First-principles data

| compound | symmetry | system | functional | remark | electron work function [eV] |
|---|---|---|---|---|---|
| HfZrBi | I4mm | (100) surface, 11.2 Å film | DFT-PBEsol | - | 3.7 |
| AuAsTe | C2/m | (100)-oriented surface, 17.2 Å thick film | DFT-HSE06 | doubtful: this k-mesh is coarse for a metal | 4.6 |
| NaCl-type americium phosphide | - | (110)-oriented surface, 10.0 Å thick film | DFT-PBEsol | - | 3.3 |
| Sn2Pd2Ba | P4/nmm | (100)-oriented surface, 7.1 Å thick film | DFT-r2SCAN | - | 3.5 |
| TiTaMo4 | Cmmm | (010) surface, 9.5 Å film | EV93 | - | 3.4 |
| ZnRh2Ir | I-4m2 | (100)-oriented surface, 7.6 Å thick film | DFT-HSE06 | - | 4.9 |
| Sn2In3Ca3 | Cmcm | (001)-oriented surface, 16.3 Å thick film | DFT-HSE06 | - | 3.9 |
| MoW4 | I4/m | (100)-oriented surface, 10.6 Å thick film | DFT-PBEsol | - | 4.4 |
| BiSnNi | R-3m | (11-20)-oriented surface, 8.5 Å thick film | DFT (LDA) | - | 4.4 |
| CaAlSi | I41md | (100) surface, 8.4 Å film | DFT-PBEsol | - | 3.7 |
| Ga2CuSc | Cmcm | (001)-oriented surface, 9.5 Å thick film | DFT-PBEsol | - | 4.3 |
| Co2Sc7S2 | Imm2 | (010)-oriented surface, 20.3 Å thick film | HSE12s | - | 3.7 |
| Sn2VS6 | R-3 | 2D slab, 2 layers thick | r2SCAN+D3(BJ) | - | 6.2 |
| ZrHf2N | Pnna | (110)-oriented surface, 9.4 Å thick film | r2SCAN+SOC | - | 3.3 |
| NiGe2 | Fm-3m | (110) surface, 10.0 Å film | DFT-PBEsol | - | 4.7 |
| PuRh3 | Pm-3m | (111) surface, 6.8 Å film | SOGGA | - | 3.9 |